EAM (force field) predicts that Ti<sub>4</sub>Fe (I4/m) has an average volume per atom of 16 Å³/atom.
PBEsol predicts that Sc4NbP5 (Immm) has an average volume per atom of 17 Å³/atom.
PBEsol predicts that Ta<sub>3</sub>NbO<sub>6</sub> (P-1) (+1.2% strain applied along the [100] axis) has an average volume per atom of 14 Å³/atom.
PBEsol predicts that HfFe<sub>2</sub> (Fd-3m) has an average volume per atom of 14 Å³/atom.